Calculated properties

gaseous PhCF3, name: trifluoromethylbenzene by G0W0@ωB97X-D3(BJ)//ωB97X-D3(BJ) -> binding energy of occupied level 13, counted from the highest, with levels of like energy grouped 16.6 eV, binding energy of occupied level 14, counted from the highest, with levels of like energy grouped 17.3 eV, binding energy of occupied level 15, counted from the highest, with levels of like energy grouped 19.0 eV, binding energy of occupied level 16, counted from the highest, with levels of like energy grouped 19.9 eV
amorphous In2O3, O atom (bonded to 4 In; 2.30 Å from the defect) at an O vacancy (charge +2; the missing O was bonded to 4 In; nearest metals In at 2.1 Å, In at 2.1 Å, In at 2.6 Å, In at 3.0 Å and In at 3.5 Å) by r2SCAN (remark: not checked against measurements; a learned potential made the glass; without the cell's charged background, about 0.2 eV higher per unit of positive charge; with the core hole its sign may differ) -> initial-state oxygen 1s core-electron binding energy minus its mean value in the film without defects 0.48 eV, O 1s binding energy shift in the initial-state approximation, relative to the same atom without the defect 0.44 eV
amorphous SiO2 with 4.1 OH per nm², reaction O-H* + SiMe(NMe2)3 → O-SiMe(NMe2)2* + HNMe2 (first ligand exchange), 1.45 nm² cell by HSE06-D3(BJ)//r²SCAN+rVV10 (remark: one patch of a glass that a learned potential made) -> theoretical thin-slab band gap with surface states for the starting surface 7.32 eV, highest occupied orbital energy E_HOMO of the unreacted slab (vacuum level at zero) -9.10 eV, lowest unoccupied eigenvalue of the slab prior to the step (E_vac = 0) -1.78 eV, theoretical band gap E_g of the thin slab with surface states at the transition-state geometry 4.94 eV, theoretical thin-slab band gap with surface states for the product surface after any gaseous product has desorbed 4.98 eV, slab HOMO energy vs. vacuum after reaction (any gas-phase product removed) -6.23 eV
amorphous ternary oxide containing indium and gallium in a mole ratio of 1 to 5, O atom (bonded to 3 Ga; 2.05 Å from the defect) at an O vacancy with two H 3.9 and 4.1 Å away (charge 0; as two H on metals; the missing O was bonded to 3 Ga; the metals nearest to the vacant site are Ga at 2.1 Å, Ga at 2.1 Å, Ga at 2.8 Å, Ga at 2.9 Å and Ga at 2.9 Å) by r2SCAN (remark: not checked against measurements; a learned potential made the glass; includes a lasting rearrangement of the glass; with the core hole its sign may differ) -> initial-state oxygen 1s core-electron binding energy minus its mean value in the film without defects 0.95 eV, O 1s binding energy shift in the initial-state approximation, relative to the same atom without the defect 0.64 eV